Computed values

We ran r2SCAN on LaPtP (P6₃/mmc) and found that its real relative permittivity (n² − k²) at 633 nm is 6.0 and its imaginary permittivity ε″ at 633 nm is 13. We ran r2SCAN on Nb₄W₃Rh (Pmmm) and found that its real relative permittivity (n² − k²) at 633 nm is -12 and its imaginary permittivity ε″ at 633 nm is 30. When ScFe₂Al₁₀ (Cmcm) is calculated with r2SCAN, the real relative permittivity (n² − k²) at 633 nm is 3.0 and the imaginary permittivity ε″ at 633 nm is 30. When NiCu4Au2 (I4/mmm) is calculated with r2SCAN, the real relative permittivity (n² − k²) at 633 nm is -8.5 and the imaginary permittivity ε″ at 633 nm is 21. When Ca₂CuSn₂ (C2/m) is calculated with r2SCAN, the real relative permittivity (n² − k²) at 633 nm is 5.5 and the imaginary permittivity ε″ at 633 nm is 23. We ran r2SCAN on Y₂NiGa (P2₁/m) and found that its real relative permittivity (n² − k²) at 633 nm is -3.4 and its imaginary permittivity ε″ at 633 nm is 15. We ran r2SCAN on Pd2Ag8Au (C2/m) and found that its real relative permittivity (n² − k²) at 633 nm is -10 and its imaginary permittivity ε″ at 633 nm is 9.1. When TiVMn (Imma) is calculated with r2SCAN, the real relative permittivity (n² − k²) at 633 nm is 0.25 and the imaginary permittivity ε″ at 633 nm is 33.